aluminum nitride, oxygen interstitial defect, charge -2, no free-carrier scattering, 1e20 defects/cm³, 300 K, relaxation-time approximation by r²SCAN + T-matrix and Boltzmann transport (remark: this method missed its lab check on dopants that give free carriers; the defect's scattering is probably a little low) → phonon frequency f_50 at 50% of the accumulated κph 3.0 THz, Λph at 50% cumulative κph 360 nm